Simulation summary

Calculations on in-plane N diffusion in the Σ5 (310)/[001] symmetric tilt GB of BCC Mo with PBEsol (remark: the same calculation in r2SCAN missed its lab check) yield a segregation energy from its most stable site in bulk Mo (negative if bound) of -1.89 eV.